2H-tungsten(IV) sulfide in P6_3/mmc, substitutional tin impurity at the tungsten site by HSE06 hybrid DFT => 0–0 transition energy for hole capture starting from charge state -2 1.07 eV, Franck–Condon relaxation energy on hole trapping by the -2 charge state 0.05 eV, Eem (radiative h⁺ capture, initial charge -2) 1.02 eV, FWHM at 300 K of the luminescence from hole capture by a centre of charge -2 0.12 eV
low-density amorphous structure of InGaZnO4 at 4.75 grams per cubic centimetre, In atom (bonded to 5 O at 2.07 to 2.24 Å), no defects, quench #1 by LAK on r2SCAN geometries (remark: such values missed their lab check, which had only other elements; a learned potential made the glass) => C_Q(¹¹⁵In) -141 MHz
Σ5 (310) twin boundary in B20 CoSi by DFT (PBEsol) (remark: not checked against measurements) => GB energy 1.215 J/m^2
gaseous SnMe2(NH2)2, name: diamidodimethyltin by ωB97M-V without VV10//ωB97X-D3(BJ) (remark: not checked against measurements) => average static electronic dipole polarizability 12.5 Å³
gas-phase reaction InMe2(NHiPr) → InHMe2 + HN=CMe2 by CCSD(T)//PBE0-D3(BJ) (remark: not checked against measurements) => ΔH‡_298K for a single step 121.0 kJ/mol
hydroxylated monoclinic HfO2(-111) with 2.3 terminal and 2.3 bridging OH/nm², reaction O-H* + WF6 → O-WF5* + HF (first ligand exchange), surface supercell of 1.31 nm² by ωB97M-V//r2SCAN+rVV10 (remark: r2SCAN+rVV10 missed its lab check on barriers; other bonds change too; the saddle covers only part of the step) => ΔE‡ (from the adsorbed state) 1.15 eV, transition state energy with respect to the isolated reactants -1.71 eV, Ea,rev (from adsorbed products) 0.49 eV
CH3CCH adsorbed on the (111) facet of CoSi2 with Si as the terminating layer by optB88-vdW//rev-vdW-DF2 (remark: the same calculation in rev-vdW-DF2 missed its lab check) => binding energy to the surface (negative if bound) -2.28 eV, E_form using CH4 gas and H2 gas as references 2.49 eV
gaseous HfMe⁺, singlet, cation of: methylhafnium by B2GP-PLYP-D3(BJ)//ωB97X-D3(BJ) => S–T gap E_triplet − E_singlet (without ZPVE) 0.26 eV